Mo₂C(111) with an Ir(001) overlayer; r²SCAN+rVV10; spacing 1.59 Å
MgO(110) with an Au(111) overlayer; r²SCAN+rVV10; spacing 2.43 Å
TiN(001) on LiTaO3(11−20) (lithium niobate structure); r²SCAN+rVV10; spacing 1.91 Å
tetragonal zirconia-structured HfO₂(101) with an Ir(111) overlayer; r²SCAN+rVV10; spacing 2.06 Å
Rh(001) on LiTaO3(11−20) (lithium niobate structure); r²SCAN+rVV10; spacing 1.52 Å
Ru(0001) on ZrO2(101) (tetragonal zirconia structure); r²SCAN+rVV10; spacing 1.60 Å
ZnTiO₃(0001) with a Pd(111) overlayer; r²SCAN+rVV10; spacing 1.99 Å
AlF₃(112̄0) with an In(101) overlayer; r²SCAN+rVV10; spacing 2.96 Å
CuPd(110) on CoSi(001) (FeSi structure); r²SCAN+rVV10; spacing 1.82 Å
La₂SiO₅(1̄01) with an Ag(001) overlayer; r²SCAN+rVV10; spacing 2.04 Å
diamond-structured C(111) with a CuAu(101) overlayer; r²SCAN+rVV10; spacing 2.21 Å
WSi₂(001) with a Pt(111) overlayer; r²SCAN+rVV10; spacing 1.84 Å
Au(111) on TiO2(101) (rutile structure); r²SCAN+rVV10; spacing 2.36 Å
BaF₂(111) with a Pb(001) overlayer; r²SCAN+rVV10; spacing 2.98 Å
YPO₄(100) with an Ag(001) overlayer; r²SCAN+rVV10; spacing 2.18 Å
MgF₂(110) with a Ga(010) overlayer; r²SCAN+rVV10; spacing 1.94 Å
GaPO₄(011̄2) with a Cu(001) overlayer; r²SCAN+rVV10; spacing 1.54 Å
Hf-terminated SrHfO₃(101) with a TiAl(101) overlayer; r²SCAN+rVV10; spacing 1.44 Å
LiYF₄(112) with a Rh(111) overlayer; r²SCAN+rVV10; spacing 2.15 Å
GaPO₄(011̄2) with a Pd(111) overlayer; r²SCAN+rVV10; spacing 2.01 Å
tetragonal zirconia-structured HfO₂(001) with a RuAl(110) overlayer; r²SCAN+rVV10; spacing 1.71 Å
Pb(111) on Hf-ended SrHfO3(010) (orthorhombic perovskite structure); r²SCAN+rVV10; spacing 2.68 Å
CuAlO₂(011̄2) with a Mo(110) overlayer; r²SCAN+rVV10; spacing 1.82 Å
tetragonal zirconia-structured HfO₂(001) with an Al(001) overlayer; r²SCAN+rVV10; spacing 1.75 Å
rutile-structured TiO₂(100) with an Ag(111) overlayer; r²SCAN+rVV10; spacing 2.41 Å
CaSnO₃(001) with an Os(0001) overlayer; r²SCAN+rVV10; spacing 1.50 Å
La₂SiO₅(1̄01) with an Au(001) overlayer; r²SCAN+rVV10; spacing 2.02 Å
PbF₂(110) with a Sn(100) overlayer; r²SCAN+rVV10; spacing 2.86 Å
Al3Sc(111) on LaScO3(100) (orthorhombic perovskite structure); r²SCAN+rVV10; spacing 1.63 Å
WO₂(100) with a Bi(0001) overlayer; r²SCAN+rVV10; spacing 2.32 Å
corundum-structured In₂O₃(112̄0) with a Pd(111) overlayer; r²SCAN+rVV10; spacing 1.93 Å
Au(111) on BAs(110) (zinc blende structure); r²SCAN+rVV10; spacing 2.19 Å